Calculated properties

When SiH3Cl* dissociating into SiH3* and Cl* on Ru/Si-terminated RuSi (CsCl type) (110) precovered with 2.1 trimethylenemethane per square nanometre (0.97 nm² cell, tmm: trimethylenemethane) is calculated with optB88-vdW//rev-vdW-DF2 (remark: the same calculation in rev-vdW-DF2 missed its lab check on clean surfaces' barriers; the barrier may be too high, as the path starts above the reactants' lowest state; the path may rise further; only an estimate, as no saddle converged), the ETS − E(separately adsorbed products) is 0.62 eV and the apparent activation energy relative to the gas-phase reactant is -1.04 eV.
When the reaction SiH3Cl* → SiH3* + Cl* on Si-terminated Mo3Si(110) precovered with 8.9 Si per nm² (1.35 nm² cell) is calculated with RPBE//rev-vdW-DF2, the ETS − E(separately adsorbed products) is 1.48 eV and the apparent activation energy relative to the gas-phase reactant is 0.79 eV.
We ran optB88-vdW//rev-vdW-DF2 on the reaction Si3H8* → SiH3SiHSiH3* + H* on Si-terminated tetragonal MoSi2(112) precovered with 1.8 C6H6 per nm² (supercell area of 1.65 nm²) (remark: the same calculation in rev-vdW-DF2 missed its lab check on clean surfaces' barriers; an adsorbed state may be short-lived) and found that its ETS − E(separately adsorbed products) is 1.47 eV.
We ran RPBE//rev-vdW-DF2 on the reaction SiH3Cl* → SiH3* + Cl* on Si-terminated IrSi(011) (axes b < a < c) precovered with 2.5 CH2CHCH2 per nm² (supercell area of 1.57 nm²) (remark: the saddle has no imaginary mode on a rigid slab; the layer rearranges into a higher form than its reference, and a lower one may exist; the saddle is mainly another motion than the bond's breaking; further bonds break past the saddle) and found that its ETS − E(separately adsorbed products) is 1.97 eV and its apparent activation energy relative to the gas-phase reactant is 1.16 eV.
We ran RPBE//rev-vdW-DF2 on the reaction Si2H6* → 2 SiH3* on Mo(321) precovered with 7.2 Cl per nm² (1.11 nm² cell) (remark: the layer rearranges into a higher form than its reference, and a lower one may exist; only an estimate, as no saddle converged) and found that its ETS − E(separately adsorbed products) is 3.00 eV and its apparent activation energy relative to the gas-phase reactant is 0.98 eV.
When the elementary step Al(CH3)3* → Al(CH3)2* + CH3* on Al3Sc(111) (Al/Sc termination) precovered with 8.6 Cl per nm² (supercell area of 1.16 nm²) is calculated with r²SCAN+rVV10//rev-vdW-DF2 (remark: the same calculation in rev-vdW-DF2 missed its lab check on clean surfaces' barriers; the layer rearranges into a higher form than its reference, and a lower one may exist), the ETS − E(separately adsorbed products) is 1.65 eV.
When the surface reaction SiH2Cl2(ads) → SiHCl2(ads) + H(ads) on Ni/Si-terminated NiSi(111) initially covered with CO at 8.6 per nm² (supercell area of 1.16 nm²) is calculated with RPBE//rev-vdW-DF2 (remark: the layer rearranges into a higher form than its reference, and a lower one may exist; the surface itself rearranges; the barrier may be too high, as the path starts above the reactants' lowest state), the ETS − E(separately adsorbed products) is 1.68 eV.
We ran r²SCAN+rVV10//rev-vdW-DF2 on H transfer to the surface (SiH4* → SiH3* + H*) on the Si-terminated TaSi2(10-12) slab with a preadsorbed Br layer of 7.9 atoms nm⁻² (supercell area of 1.53 nm²) (remark: the same calculation in rev-vdW-DF2 missed its lab check on clean surfaces' barriers; the surface itself rearranges; an adsorbed state may be short-lived; the layer has a lower arrangement that the search missed; the layer rearranges into a higher form than its reference, and a lower one may exist; may include a further rebuilding of the surface; getting through the layer probably has a higher barrier) and found that its ETS − E(separately adsorbed products) is 0.71 eV.
We ran optB88-vdW//rev-vdW-DF2 on the reaction HCl* → Cl* + H* on Ni-terminated δ-Ni2Si(100) (axes b < a < c) precovered with 5.7 Cl per nm² (supercell area of 1.05 nm²) (remark: the same calculation in rev-vdW-DF2 missed its lab check on clean surfaces' barriers) and found that its ETS − E(separately adsorbed products) is 0.83 eV.
We ran r²SCAN+rVV10//rev-vdW-DF2 on the Si3H8* → SiH3SiH2SiH2* + H* step on Si-terminated NbSi2(10-12) at a N(CH3)2 precoverage of 3.9 nm⁻² (supercell area of 1.53 nm²) (remark: the same calculation in rev-vdW-DF2 missed its lab check on clean surfaces' barriers; the layer rearranges into a higher form than its reference, and a lower one may exist; an adsorbate has partly split; an adsorbed state may be short-lived; the surface itself rearranges; the top lies below the separated reactants or products) and found that its ETS − E(separately adsorbed products) is 0.71 eV.
When the reaction N2H4* → 2 NH2* on Ru(10-15) precovered with 2.2 tmm per nm² (1.35 nm² cell, tmm: trimethylenemethane) is calculated with r²SCAN+rVV10//rev-vdW-DF2 (remark: the same calculation in rev-vdW-DF2 missed its lab check on clean surfaces' barriers; the layer has a lower arrangement that the search missed; counts from the reactant's rearranged layer; the search may have missed a lower arrangement of the layer), the ETS − E(separately adsorbed products) is 3.10 eV and the TS energy shift, covered minus clean surface, gas-referenced is 0.46 eV.
When CH3OH(ads) → CH3O(ads) + H(ads) on Ir(111) at a Cl precoverage of 7.8 nm⁻² (supercell area of 1.03 nm²) is calculated with RPBE//rev-vdW-DF2 (remark: the layer rearranges into a higher form than its reference, and a lower one may exist; the search may have missed a lower arrangement of the layer), the ETS − E(separately adsorbed products) is 0.41 eV, the apparent activation energy relative to the gas-phase reactant is 1.89 eV and the TS energy shift, covered minus clean surface, gas-referenced is 1.12 eV.